Calculated properties

formula	symmetry	system	functional	calculated E$_{gap}$ [eV]	measured
CuAlSSe	R3m, #160	under biaxial strain of -2.25% in the (11$\bar{2}$0) plane	DFT-r2SCAN	0.3	-
BC2N	Pmm2	-	DFT-PBE	1.7	BC2N (phase not stated): band gap = 2.0 eV
InGa3Se4	P3m1	on the lattice of InGa3S4	DFT (LDA)	0.7	-
intermetallic TlAl	Cmmm, #65	-	DFT-PBE	0.0	-